First-principles data

crystal & space group & case & theory & remark & result \\
\hline
ErAgS2 & I41md & (100) surface & r2SCAN+rVV10 & a learned potential puts a cut that couldn't be used 0.08 J/m² lower; 4f levels left out & electron affinity E$_{ea}$ calculated with a semilocal XC functional 3.00 eV; VBM depth below vacuum (semi-local functional) 4.29 eV \\
Sc$_5$N$_4$ & C2/m, #12 & - & PBEsol & - & incompressibility 170 GPa \\
příbramite (CuSbSe$_2$) & - & - & r2SCAN+rVV10 & - & atomic volume 23.5 Å³ per atom \\
RhNi$_2$Zr (100) & Cmcm, #63 & - & r²SCAN & - & surface formation energy 2.32 J/m2 \\
Ta$_5$N$_6$ (11$\bar{2}$2) & P6$_3$/mcm, #193 & - & r²SCAN & - & vacuum work function 4.11 eV \\
AgGa5Se8 & P-42m & - & r²SCAN & - & electronic dielectric permittivity ε$_{el}$ (r2SCAN meta-GGA) 7.16 \\
Nb3B2 & P4/mbm & (201) surface & BEEF-vdW, on RPBE's structures & - & energy of adsorption E$_{ad}$ of hydrogen at the BEEF-vdW level -0.96 eV \\
Nb$_2$Sr$_4$O$_9$ & P6$_3$/m, #176 & - & r²SCAN & - & ρ 4.80 g cm⁻³; signed distance to the hull of all other phases (positive above) -5 meV/atom; atomization energy per atom 6.22 eV atom⁻¹ \\
SnCa$_2$O$_4$ (111) & Pbam, #55 & - & r²SCAN & - & ionisation energy 5.01 eV \\
Ba4ZrO6 & R-3c & O vacancy & the study of a defect (r2SCAN, against HSE06's band edges) & - & defect formation energy E$_f$ (E$_F$ at midgap, most favorable chemical potentials) -0.97 eV \\
Ba2NiWO6 & Fm-3m & (111) surface & r²SCAN & - & ΔE$_{ads}$ of undissociated CH$_4$ at the r²SCAN level -0.13 eV \\
Mn$_7$MgBa$_{16}$I$_{48}$ & P$\bar{1}$, #2 & - & r2SCAN+U+rVV10 & - & theoretical energy gap 3.42 eV \\